formula	symmetry	method	energy of mixing from Y3GaS6 and Y3GaSe6 in the Cmc21 structure [meV/atom]
Y6Ga2Se9S3	P1	DFT (r2SCAN)	2.968